First-principles data

Mg-doped anatase TiO2 (1 Mg substituting for Ti and 1 interstitial Mg per 8 formula units), most favorable arrangement found, P1 symmetry, no external stress, a ≤ b in the ideal anatase frame
functional: PBEsol
remark: the same calculation in PBEsol on the r2SCAN+rVV10 structure missed its lab check
electronic dielectric constant along a: 6.06
optical dielectric constant along the b axis: 5.73
optical dielectric constant along the c axis: 5.51